Computed values

Within transition-state theory on r2SCAN+rVV10, one N2 molecule in hydrogenated amorphous silicon nitride (SiN:H) with 20% H (modelled as Si44N62H26) (at one cell's bottleneck, in a ring of 10 Si and 10 N atoms, centred 1.68 Å from the nearest atom of the undisturbed glass, closest contact N to H 2.06 Å) (remark: not checked against measurements; the glass is a bond-switching model; for the intact gas, which may also react with the glass; uncertain by an order of magnitude or more; a real film may be far more permeable) is found to have a log10 permeability coefficient (mol m⁻¹ s⁻¹ Pa⁻¹) for that cell at 25 °C, dilute gas of -36.2, a log10 permeability coefficient (mol m⁻¹ s⁻¹ Pa⁻¹) for that cell at 200 °C, dilute gas of -28.5 and a log10 permeability coefficient (mol m⁻¹ s⁻¹ Pa⁻¹) for that cell at 400 °C, dilute gas of -24.5.